rhombohedral HfNCl (R-3m) / HSE06+D3 / magnetic moment per atom 0.00 Bohr magnetons per atom
orthorhombic Y2(CO3)2(SO4) (P2_12_12) / r²SCAN / magnetic moment per atom 0.00 Bohr magnetons per atom